First-principles data

formula & method & remark & exchange barrier for interlayer transport down the step, measured from the upper-edge site [eV] & Schwoebel barrier for exchange at the step edge (descent saddle less terrace saddle) [eV] \\
\hline
single Ru adatom at a square-microfaceted A step of Ru(0001) whose edge has Mn in every third site & r2SCAN+rVV10 & this method missed its lab check on barriers; the program warned about an electronic state; the added element's arrangement is assumed & 0.433 & 0.115 \\